| Compound | Space group | Case | Functional | Remark | Result |
|---|---|---|---|---|---|
| SrMgAl | P4/nmm | - | HISS | - | DOS within ~0.2 eV of EF 0.614 states/eV per atom |
| TlSe-type In0.5Ga0.5Te | - | +2% biaxial strain in the (110) plane | DFT (PBEsol) | doubtful | lowest ω_opt(Γ) (< 0 if imaginary) -38.86 cm⁻¹ |
| Ta4GaSi | I422 | - | DFT (PBEsol) | - | volume 16.2 Å^3/atom |
| PdS | P42/mmc | - | PBEsol+DMFT | - | maximum long-time d-shell magnetic moment in the paramagnetic phase 0.005 μB; maximum instantaneous local moment of a d shell 0.842 μB |
| VB2 | R-3m | - | HSE06 hybrid DFT | without LO-TO splitting | maximum zone-center phonon frequency (no LO-TO splitting) 1000 cm⁻¹ |
| InAlO3 | Cmc21 | - | HSE06+D3(BJ) | - | effective mass of electrons 0.33 m_0 |
| ordered Cd0.8Hg0.2Se0.4Te0.6 | Imm2 | - | r2SCAN meta-GGA | - | calculated Eg (direct) 0.556 eV |
| LaYCuZn | F-43m | on the lattice of LaYAgZn | DFT (PBEsol) | - | average nearest-neighbor distance ⟨dNN⟩ 3.163 angstrom; average distance from the Cu site to its 8 nearest neighbors 3.163 angstrom |
| Tl2NaInF6 | I4/m | - | TASK | doubtful | mh* (harmonic average over directions) 2.938 m_0 |
| La5Ga | Cmmm | - | HSE06 hybrid DFT | - | calculated band gap 0.00 eV |
| MgGaAlSeS2Te | P1 | - | N12 | doubtful | mh* (harmonic average over directions) 1.023 m_0 |
| Si2Ge3C | Imm2 | +0.75% shear strain between [010] and [100] | r2SCAN meta-GGA | without LO-TO splitting | maximum zone-center phonon frequency (no LO-TO splitting) 651 cm⁻¹ |